Computed values

Q: What does LAK on r2SCAN geometries give for an O atom (bonded to 2 In and 2 Zn; 2.69 Å from the defect) at an O vacancy with one H 2.3 Å away (charge -1; as H on metal; the missing O was bonded to 1 In and 2 Ga; the metals nearest to the vacant site are Ga at 1.5 Å, Zn at 1.6 Å, Zn at 2.3 Å, Ga at 2.5 Å and Ga at 3.0 Å) in amorphous InGaZnO₄ (a-InGaZnO₄) (remark: such values missed their lab check; a learned potential made the glass; metals trap two of the electrons, and in HSE06 such forms are almost never as stable as charge +1)?
A: The nuclear quadrupole coupling constant C_Q of ¹⁷O is 2.32 MHz.

Task: estimate the r2SCAN result for an O atom (bonded to 3 Ga; to 1 In and 2 Ga without the defect; 3.96 Å from the defect) at an O vacancy (charge +2; the missing O was bonded to 3 Ga; nearest metals Ga at 2.1 Å, Ga at 2.4 Å, Ga at 3.0 Å, Ga at 3.1 Å and Ga at 3.6 Å) in a-InGaO (In:Ga = 1:5) (remark: such values missed their lab check; a learned potential made the glass; includes a lasting rearrangement of the glass).
Answer: nuclear quadrupole coupling constant C_Q of ¹⁷O 2.62 MHz and η (EFG) 0.72